First-principles data

Compound & Case & Theory & DOS near E$_{F}$ (about ±0.4 eV) [states/eV per atom] \\
\hline
tin copper oxide (Sn$_{3}$CuO$_{4}$) & fluorine atom occupying an oxygen lattice site (FO) (next to 4 Sn) in a sheet, substituted fraction x = 1/16 & HISS & 0.102 \\